Computed values

- isolated slab with 6 metal-atom layers built from bulk ferroelectric Pca21 Hf$_{0.5}$Zr$_{0.5}$O$_{2}$ in the (100) orientation, polar along c, Hf and Zr alternating plane by plane, 1×2 supercell, clean, 2 Nd replacing Hf and 1 missing O per 51 Å² cell, dopants placed in the subsurface cation layer of the face that had the lower vacuum level prior to doping: one-shot HSE06 on r²SCAN+rVV10 orbitals and geometries (remark: not checked against measurements; the doped film is only metastable; the k-mesh can miss a band edge; 4f levels left out) ionization potential, face with the higher vacuum level before doping 8.36 eV, ionization energy of the face with the lower pre-doping vacuum level 7.32 eV, electron affinity at the face with the higher vacuum level before doping 4.00 eV, EA of the face with the lower vacuum level before doping 2.97 eV, calculated bandgap energy (counting any surface states) 4.35 eV
- a free-standing (010) film of 5 cation layers cut from monoclinic (P21/c) Hf0.5Zr0.5O2, Hf and Zr in alternate planes, bare: one-shot HSE06 on r²SCAN+rVV10 orbitals and geometries (remark: not checked against measurements; the k-mesh can miss a band edge) energy from the valence band maximum to the vacuum level (average of both surfaces) 8.86 eV, depth of the conduction band minimum below the vacuum level, averaged over both faces 3.97 eV